r2SCAN+rVV10 run on amorphous SiO2 of ordinary density, built by bond switching, one H2 molecule, at one cell's bottleneck, in a ring of 8 Si and 8 O atoms, centred 2.12 Å from the nearest atom of the undisturbed glass, closest contact H to O 2.41 Å, at the transition state (remark: the glass is a bond-switching model) finished: harmonic wavenumber of the guest with the glass held still (highest mode) = 4450 cm-1, harmonic wavenumber of the guest with the glass held still (2nd highest mode) = 690 cm-1, harmonic wavenumber of the guest with the glass held still (3rd highest mode) = 360 cm-1, harmonic wavenumber of the guest with the glass held still (4th highest mode) = 310 cm-1, harmonic wavenumber of the guest with the glass held still (5th highest mode) = 120 cm-1